Simulation summary

| formula | symmetry | system | theory | remark | result |
|---|---|---|---|---|---|
| OH-terminated α-cristobalite SiO₂(101) with 4.9 single Si-OH groups per nm² | - | band of the Si-O stretch of OH bonded to Si (mixed with the bend of OH bonded to Si; motion of the slab's own bonds; 6 modes per cell) at the reacting site before the step O-H* + SiMe2(NMe2)2 → O-SiMe(NMe2)2* + CH4, 1.6 nm² cell | rev-vdW-DF2 | - | mean length of the stretching bonds 1.645 Å |
| acid dissociation [Al(C₁₀H₁₃N₂O₈)(H₂O)] ⇌ [Al(C₁₀H₁₂N₂O₈)]⁻ + H₂O + H⁺ in aqueous solution | - | ligand, in any protonation state: ethylenediaminetetraacetate | ωB97M-V/SMD//B3LYP-D4 with no outer waters and a literature proton hydration energy | this method missed its lab check; the method's mean absolute error on like measurements is 4.1 log units | pKa at 25 °C -5.2; standard Gibbs energy of reaction at 25 °C -29.4 kJ/mol |
| a-In–Ga–Zn–O with cation ratio In:Ga:Zn = 3:2:1 | - | O atom (bonded to 1 Ga and 3 Zn; 3.01 Å from the defect) at an O vacancy with one H 2.4 Å away (charge -1; as H on metal; the missing O was bonded to 1 In, 1 Ga and 2 Zn; the metals nearest to the vacant site are In at 1.7 Å, In at 1.9 Å, Ga at 2.5 Å, In at 2.5 Å and In at 3.4 Å) | LAK on r2SCAN geometries | such values missed their lab check; a learned potential made the glass; it may ionize in a larger cell; metals trap two of the electrons, and in HSE06 such forms are almost never as stable as charge +1 | quadrupole coupling C_Q of ¹⁷O -2.50 MHz |
| a-In–Ga–Zn–O with cation ratio In:Ga:Zn = 1:3:2 | - | O atom (bonded to 2 Ga and 2 Zn; 3.16 Å from the defect) at an O vacancy holding one H (charge +1; as H on metal; the missing O was bonded to 1 Ga and 3 Zn; nearest metals Zn at 1.9 Å, Zn at 1.9 Å, Ga at 2.4 Å, Zn at 3.0 Å and Ga at 3.4 Å) | r2SCAN | such values missed their lab check; a learned potential made the glass | quadrupole coupling C_Q of ¹⁷O -2.62 MHz; field-gradient asymmetry η 0.45 |
| NbSi₂ (niobium disilicide) | P6₂22 | Mg in solid solution, rich limits set by the pure elements or spontaneous vacancies, ignoring other compounds | optB86b-vdW on r2SCAN geometries | not checked against measurements | equilibrium activation energy of diffusion as an interstitial, from its most stable site (Nb-rich) 4.76 eV; equilibrium activation energy of diffusion as an interstitial, from its most stable site (Si-rich) 4.18 eV |
| m-hafnium oxide | - | Ti replacing Hf next to the N interstitial (Ti_Hf–Nᵢ), net spin 0 μB at charge -1 and 1 μB at charge -2, in a metastable form at charge -2 | HISS | one charge is never the lowest (negative U); such values missed their lab check | relaxation energy (charge -1, from the geometry of charge -2) 1.23 eV; relaxation energy (charge -2, from the geometry of charge -1) 1.11 eV |
| gas-phase dissociative ionization e⁻ + SiH2(NMe2) → SiH2 + NMe2⁺ (rearranged) + 2 e⁻ | - | - | PBE0-D3(BJ)//ωB97X-D3(BJ) | not checked against measurements | thermochemical threshold energy at 0 K 8.96 eV |
| Zr at the Σ11 (113)[1-10] symmetric tilt grain boundary of fcc Al | - | substituting for Al 2.5 Å from the boundary plane, one solute atom per 0.93 nm² | r2SCAN | this method missed its lab check; may depend on the cell's size | segregation energy from a substitutional site in bulk Al (negative if bound) -0.09 eV |
| the reaction Pt(CH2CCH2)* → Pt* + CH2CCH2* on Pt(111) | - | - | rev-vdW-DF2 | this method puts whole depositions too far uphill | reaction energy (each species adsorbed separately) 0.27 eV |
| amorphous Ga2O3 | - | O atom (bonded to 3 Ga; 3.39 Å from the defect) at interstitial H (charge +1; as a hydroxyl; nearest metals Ga at 2.5 Å, Ga at 2.5 Å, Ga at 2.7 Å, Ga at 2.9 Å and Ga at 3.1 Å) | r2SCAN | such values missed their lab check; a learned potential made the glass | quadrupole coupling C_Q of ¹⁷O 5.69 MHz; field-gradient asymmetry η 0.43 |
| reaction Ir(hfac)(CO)2* → Ir(CO)2* + hfac* on Ir(111) precovered with 5.0 O per nm² | - | 1.61 nm² cell, hfac: hexafluoroacetylacetonate | optB88-vdW//rev-vdW-DF2 | the same calculation in rev-vdW-DF2 missed its lab check on clean surfaces' barriers; the barrier may be far too high, as the path may not begin at the reactant's lowest pose; DFT didn't follow the whole path | activation barrier from the adsorbed reactant 1.51 eV; energy of the transition state relative to the gas-phase reactant -0.98 eV |
| the reaction SiHCH3* → CH3* + SiH* on Si-terminated Mo5Si3(110) | - | - | rev-vdW-DF2 | this method missed its lab check | activation barrier from the adsorbed reactant 1.53 eV |
| bare Rh(111) substrate | - | ordered monolayer of the alcohol C10H5F17O (R-OH → RO* + ½ H2, R = 1H,1H,2H,2H-perfluorodecyl) | r2SCAN+rVV10 on rev-vdW-DF2 geometries | this kind of calculation missed its lab check | packing density with the lowest energy per molecule (out of 2.3, 2.68 and 3.22) 3.22 molecules/nm² |
| Si(CH₃)(OH)₂–OSiH₃ + H₃O⁺(aq) (Si–O acid hydrolysis, low-k OSG cluster model) | - | no further explicit waters, etchant at 1 mol/L, associative path | DLPNO-CCSD(T)/CBS//B3LYP-D4 plus ωB97M-V/SMD solvation | this method missed its lab check; the change with temperature is unreliable; with so few waters the barrier may be far off | log10 of the Eyring rate per bond in s⁻¹ (80 °C, 1 mol/L of etchant) 2.1; log10 of the Eyring rate per bond in s⁻¹ (160 °C, 1 mol/L of etchant) 3.1 |
| ordered In₀.₁₂₅Al₀.₈₇₅N | Cm | Ba replacing In (BaIn), an ordered alloy | r2SCAN with HSE06 band edges | this method missed its lab check | highest stable charge 1 e; lowest stable charge -1 e |
| ordered GeSe₀.₂₅S₀.₇₅ | P-1 | Nb replacing Ge (NbGe), an ordered alloy, on the 2i site with 3 S neighbours at a mean 2.44 Å | HSE06 | - | distance from the Nb atom to its nearest neighbour, S (charge +2) 2.46 Å; displacement of the Nb atom from the lattice site (charge +2) 0.47 Å; distance from the Nb atom to its nearest neighbour, S (charge +1) 2.49 Å; displacement of the Nb atom from the lattice site (charge +1) 0.56 Å; distance from the Nb atom to its nearest neighbour, S (charge 0) 2.52 Å; displacement of the Nb atom from the lattice site (charge 0) 0.78 Å |
| cubic TaN(100) + 2.6 H/nm² (adsorbed on the bare surface) | - | reaction H(g) → H(surface), 0.77 nm² cell | r2SCAN+rVV10 | not checked against measurements; r2SCAN+rVV10's magnetism here may be an artefact; the starting surface has a lower form | mean reaction energy (from zero up to this coverage) -2.79 eV |
| interstitial O near the monoclinic HfO₂(001)/amorphous SiO₂ interface | - | 5.1 Å into the monoclinic HfO2 from interface 2, bonded to 3 Hf + 1 O at charge +2, bonded to 3 Hf at charge -2 | HSE06 | one site in one model; the defect moves or rebonds away from this site; this method missed its lab check; includes rebonding | mass-weighted displacement ΔQ between the charge states (0/-2) 9.5 amu^½ Å |
| the reaction CH3CH(CH3)N* → CH3C(CH3)N* + H* on Al-terminated NiAl(100) | - | - | rev-vdW-DF2 | - | C-H distance in the transition state (breaking bond) 1.54 Å; magnitude of the transition state's imaginary frequency (rigid slab) 671 cm-1; net Bader charge on the adsorbate in the transition state -1.67 e; zero-point correction to the forward barrier -0.15 eV |
| bare Cu2O(111) | - | C atom (in C4H10AlO; bonded to 3 H and C, and to Cu of the surface) of reacted AlMe2(OiPr) (split into C4H10AlO (on Cu and O) and CH3 (on O)), coverage 0.81 per nm² | PBEsol ΔSCF on r2SCAN+rVV10 geometries | its lab check passed, but had no case like this; another termination may be more stable; the surface is metastable, as it has a lower form; includes a rearrangement of the slab; other products may be lower | core-level C 1s binding energy (from the vacuum level of the adsorbate-free surface, calibrated to one measured line) 290.28 eV |
| a-In–Ga–Zn–O with cation ratio In:Ga:Zn = 1:2:1 | - | Ga atom (neighbours O at 1.84, 1.86 and 1.87 Å; H at 1.60 Å; nearest metal Zn at 3.01 Å; 1.6 Å from the defect) at an O vacancy holding one H (charge +1; as H on metal; the missing O was bonded to 2 Ga and 1 Zn; nearest metals Ga at 1.7 Å, Zn at 2.2 Å, Ga at 2.9 Å, Ga at 3.0 Å and Zn at 3.3 Å) | r2SCAN ΔSCF | not checked against measurements; a learned potential made the glass; includes a lasting rearrangement of the glass; without the cell's charged background, about 0.2 eV higher per unit of positive charge | core-level Ga 2p binding-energy shift (relative to its element's mean in the defect-free film) 0.05 eV |
| Ti3SiC2 | P63/mmc | H migration by the interstitial mechanism, at the highest saddle for diffusion within the (001) plane, H next to 2 Si and 1 Ti | r2SCAN | rough, from a coarse k-mesh | relaxation volume 1.8 Å³ |
| Pt_Zr in a-Cu₅₀Zr₅₀ | - | mean over sites | RPBE on r2SCAN geometries | not checked against measurements; a learned potential made the glass; only 1 site gave a value | substitution energy (against bulk Pt and bulk Zr) -1.08 eV |
| initially bare Si0.5Ge0.5(100), with buckled dimers (p(2×2)), after adsorbing 6.5 O per nm² | - | removal of one surface atom as GeO(g), 1.23 nm² cell | HSE06//r2SCAN+rVV10 | not checked against measurements; a rebuilt layer, which a real surface needn't reach; an upper bound; one random arrangement of the alloy | removal energy (at the easiest site found, with any ligands taken from the surface) 3.73 eV |